Calculated properties

- PbSn3O8(0 1 0) surface (space group Cmmm), 10.4 Å thick: PBEsol0 CBM depth below vacuum 6.88 eV
- CaMoO4(0 0 1) surface (space group I41/a), 8.3 Å thick: r2SCAN CBM depth below vacuum 3.98 eV
- KAlF4, (100) surface slab, about 7 Å thick, orientation given in the ordered crystal's axes, with chlorine in place of the outermost fluorine: HSEsol CBM depth below vacuum 2.26 eV
- InAlSb2(11-20) surface (space group R3m), 11.2 Å thick: LDA CBM depth below vacuum 4.37 eV